Relaxed structures from a DFT study of C on N's site next to Ga on Al's site in AlN (P63mc)

They can include metastable forms, forms that only their symmetry keeps from distorting, and reference structures, such as a clean host or a free molecule. Many lattices were held, and may come from another functional. Learned potentials proposed many of the starting structures, and made any amorphous part.

A supercell with the defect (79 Al, 1 C, 1 Ga and 79 N atoms, charge -1), relaxed in r2SCAN:
160
Lattice="-12.4285 0 0 6.2142 -5.3817 9.9579 -1.5536 13.4542 0" pbc="T T T"
Al -12.427 1.797 0.003
Al -9.322 1.795 0.002
Al -6.217 1.796 0.004
Al -3.106 1.799 0.004
Al -7.773 4.486 0.003
Al -4.661 4.485 0.002
Al -1.549 4.486 0.002
Al -6.218 7.171 0.003
Al -3.104 7.171 0.002
Al -10.875 9.86 0.001
Al -7.772 9.862 0.003
Al -1.549 9.862 0.004
Al -12.427 12.556 0.005
Al -9.323 12.555 0.005
N -10.873 -0.9 1.903
N -7.768 -0.9 1.903
N -4.659 -0.894 1.89
N -1.557 -0.898 1.889
N -9.318 1.784 1.898
N -6.217 1.795 1.903
N -3.107 1.798 1.902
N -0.001 1.784 1.899
N -10.874 4.421 1.855
N -7.771 4.485 1.902
N -4.661 4.483 1.902
N -1.55 4.485 1.901
N -9.269 7.206 1.855
N -6.208 7.173 1.898
N -3.113 7.173 1.898
N -0.052 7.205 1.855
N -10.875 9.861 1.901
N -7.763 9.871 1.899
N -4.661 9.867 1.889
N -1.557 9.871 1.9
Al -10.874 0.894 2.491
Al -7.768 0.893 2.492
Al -4.66 0.898 2.483
Al -1.554 0.893 2.484
Al -9.327 3.582 2.498
Al -6.219 3.591 2.494
Al -3.103 3.592 2.493
Al 0.006 3.583 2.497
Al -7.769 6.285 2.498
Al -4.661 6.279 2.492
Al -1.552 6.285 2.497
Al -9.315 8.966 2.498
Al -6.213 8.968 2.483
Al -3.108 8.969 2.484
Al -0.006 8.965 2.498
Al -10.875 11.652 2.493
Al -7.763 11.661 2.484
Al -4.661 11.659 2.478
Al -1.557 11.661 2.485
Ga -10.874 6.278 2.558
N -9.321 -1.801 4.392
N -6.205 -1.787 4.385
N -3.109 -1.793 4.382
N -0.007 -1.787 4.386
N -7.763 0.885 4.389
N -4.659 0.901 4.384
N -1.56 0.889 4.384
N 1.554 0.884 4.391
N -9.31 3.551 4.393
N -6.216 3.589 4.391
N -3.105 3.592 4.391
N -0.011 3.552 4.393
N -7.736 6.285 4.393
N -4.661 6.281 4.39
N -1.586 6.287 4.393
N -9.298 8.996 4.394
N -6.208 8.973 4.386
N -3.114 8.974 4.388
N -0.024 8.996 4.395
C 1.553 6.277 4.477
Al -7.766 -0.907 4.974
Al -4.658 -0.891 4.972
Al -1.558 -0.898 4.973
Al 1.553 -0.906 4.978
Al -9.317 1.779 4.98
Al -6.216 1.795 4.973
Al -3.105 1.798 4.972
Al -0.004 1.779 4.978
Al -7.782 4.492 4.975
Al -4.661 4.488 4.975
Al -1.539 4.493 4.975
Al 1.554 4.464 5.003
Al -9.306 7.184 5.003
Al -6.206 7.178 4.982
Al -3.115 7.179 4.982
Al -0.015 7.184 5.003
Al 1.554 9.848 4.978
Al -7.758 9.875 4.977
Al -4.662 9.869 4.975
Al -1.563 9.875 4.98
N -6.206 -3.583 6.879
N -3.107 -3.588 6.876
N -0.008 -3.58 6.883
N 3.107 -3.59 6.884
N -7.767 -0.903 6.872
N -4.658 -0.895 6.871
N -1.556 -0.899 6.871
N 1.553 -0.902 6.88
N -6.215 1.792 6.872
N -3.106 1.795 6.871
N -0.002 1.781 6.879
N 3.11 1.781 6.88
N 1.554 4.444 6.92
N -7.77 4.484 6.879
N -4.661 4.486 6.873
N -1.551 4.485 6.879
N -9.289 7.193 6.921
N -6.207 7.177 6.884
N -3.114 7.178 6.884
N -0.032 7.195 6.921
Al 1.554 6.277 7.405
Al -6.212 -1.793 7.463
Al -3.106 -1.795 7.463
Al -0.004 -1.791 7.471
Al 3.108 -1.797 7.467
Al -7.767 0.89 7.463
Al -4.66 0.899 7.461
Al -1.555 0.893 7.463
Al 1.553 0.893 7.469
Al -6.215 3.59 7.459
Al -3.106 3.591 7.459
Al -0.004 3.577 7.476
Al 3.111 3.577 7.477
Al -7.76 6.278 7.478
Al -4.661 6.278 7.472
Al -1.561 6.279 7.478
Al -6.213 8.969 7.47
Al -3.109 8.97 7.471
Al -0.006 8.977 7.478
Al 3.114 8.976 7.477
N 1.553 6.278 9.345
N -4.66 -4.485 9.37
N -1.554 -4.486 9.371
N 1.552 -4.474 9.379
N 4.661 -4.476 9.377
N -6.217 -1.795 9.356
N -3.102 -1.798 9.356
N -0.002 -1.791 9.371
N 3.107 -1.79 9.369
N -4.66 0.896 9.353
N -1.551 0.891 9.356
N 1.553 0.895 9.368
N 4.658 0.891 9.356
N -6.212 3.591 9.354
N -3.109 3.592 9.354
N -0.008 3.581 9.376
N 3.115 3.581 9.376
N -7.76 6.275 9.377
N -4.661 6.277 9.373
N -1.561 6.275 9.378
Al -4.66 -0.9 9.946
Al -6.216 1.795 9.945
Al -3.105 1.795 9.945
Al 1.553 4.487 9.939
Al 0.004 7.173 9.939
Al 3.103 7.172 9.939
